Simulation summary

DFT-r2SCAN run on PtSi(110) contact on Si0.5Ge0.5(111) with As at the Ge or Si site of the interface, 0.63×10¹⁴/cm² (remark: a nearly equal site gives another shift; the Fermi level reaches a band edge; an idealized interface; this method failed its lab check) finished: ΔSBH for electrons (doped − undoped) = 0.00 eV
DFT-HSE06 run on substitutional In on the Si site at the NiSi(212)/Si(001) interface, 1.69×10¹⁴/cm² (remark: an idealized interface; the same calculation in r2SCAN failed its lab check) finished: ΔSBH for electrons (doped − undoped) = -0.03 eV
DFT-r2SCAN run on W in place of Ni at the interface of NiSi(100) on Si(111), 0.65×10¹⁴ per cm² (remark: an idealized interface; this method failed its lab check) finished: ΔSBH for electrons (doped − undoped) = 0.00 eV
DFT-r2SCAN run on Bi in place of Ge or Si at the interface of PtSi(110) on Si0.5Ge0.5(111), 0.63×10¹⁴ per cm² (remark: the Fermi level reaches a band edge; an idealized interface; this method failed its lab check) finished: ΔSBH for electrons (doped − undoped) = -0.01 eV
DFT-HSE06 run on La segregated on the Ti site at the C49-TiSi2(021)/Si(110) contact interface, 1.19×10¹⁴/cm² (remark: an idealized interface; the same calculation in r2SCAN failed its lab check) finished: ΔSBH for electrons (doped − undoped) = -0.04 eV
DFT-r2SCAN run on P in place of Ge or Si at the interface of C49-TiSi2(010) on Si0.5Ge0.5(001), 1.62×10¹⁴ per cm² (remark: an idealized interface; this method failed its lab check) finished: ΔSBH for electrons (doped − undoped) = 0.07 eV
DFT-HSE06 run on hydrogen on an interstitial interface site of a NiGe(212) film on Ge(001), 1.55×10¹⁴/cm² (remark: a coarse k-mesh; an idealized interface; the same calculation in r2SCAN failed its lab check) finished: ΔSBH for electrons (doped − undoped) = -0.09 eV
DFT-r2SCAN run on Al substituting for Si at the C54-TiSi2(010)/Si(001) interface, 0.67×10¹⁴/cm² (remark: an idealized interface; this method failed its lab check) finished: ΔSBH for electrons (doped − undoped) = 0.03 eV
DFT-r2SCAN run on Zn in place of Ga at the interface of HfN(111) on GaN(0001), 2.85×10¹⁴ per cm² (remark: another sort of site lies lower; a lone dopant may differ; an idealized interface; this method failed its lab check on Si and Ge) finished: ΔSBH for electrons (doped − undoped) = 1.03 eV